Calculated properties

| formula | space group | theory | theoretical band gap [eV] |
|---|---|---|---|
| Al₂AuLa₈ | C2/m, No. 12 | r2SCAN | 0.00 |
| Ir₃RuSi₄Y₂ | P4̄m2, No. 115 | r2SCAN | 0.00 |